Computed values

amorphous HfO2 with 6.7 OH/nm², MoCl5 adsorbed on a full inhibitor layer of aniline (bound by aniline + OH* → C6H6N* + H2O; 4.2 per nm²), less one molecule per cell,, 1.19 nm² cell by r2SCAN+rVV10 (remark: one patch of a glass that a learned potential made) => shortest Cl–Hf distance between the molecule and the surface (Cl in the molecule, Hf in the surface) 2.66 Å, shortest Mo–O distance between the molecule and the surface (Mo in the molecule, O in the surface) 2.14 Å, height of the precursor Mo atom above the topmost heavy atom of the undisturbed layer -3.7 Å, net Bader charge of the adsorbed molecule -0.93 e